Calculated properties

In on P's site near the interface of Al2O3 on In-terminated InP(001), 1.1 Å into the InP from interface 2, the lower cation-terminated (001) face of InP against Al2O3, at a site bonded to 4 In by HSE (remark: one site in one model; this method missed its lab check) -> isotropic In-115 hyperfine coupling of the atom with the most spin (charge state -1) 2.7 MHz